Simulation summary

a free-standing (-111) film of 6 cation layers cut from monoclinic (P21/c) ZrO2, bare, doped with 1 Al for Zr and 1 F for O per 44 Å² cell, dopants in the outermost cation layer
functional: r²SCAN on r²SCAN+rVV10 geometries
remark: not checked against measurements
solution energy (taking up corundum and HF and giving off monoclinic ZrO2 and H2O): -0.569 eV per Al
change on doping in the vacuum-level step (face near the dopants minus far face): 0.01 eV

a free-standing (111) film of 6 cation layers cut from monoclinic (P21/c) HfO2, bare, doped with 1 Al for Hf and 1 interstitial H per 49 Å² cell, dopants in the middle layers
functional: LDA on r²SCAN+rVV10 geometries
remark: not checked against measurements
solution energy (taking up corundum and H2O and giving off monoclinic HfO2): 0.982 eV per Al
magnitude of the change on doping in the vacuum-level step: 0.18 eV